DFT results

## non-crystalline Al$_2$O$_3$ with 7.2 surface OH groups per square nanometer, reaction O-H* + MoOCl4 → O-MoOCl3* + HCl at a full inhibitor layer of (dimethylamino)trimethylsilane (bound by SiMe3(NMe2) + H* → SiC3H9* + C2H7N; 2.7 per nm²), less one molecule per cell,, surface cell area 1.11 nm²
r²SCAN+rVV10 results
remark: one patch of a glass that a learned potential made; the slab has a lower form
H–Cl distance between the reacting atoms in the transition state: 1.51 angstrom
Mo–O distance between the reacting atoms in the transition state: 1.90 angstrom
O–H distance between the reacting atoms in the transition state: 1.29 angstrom
Mo–Cl distance between the reacting atoms in the transition state: 2.73 angstrom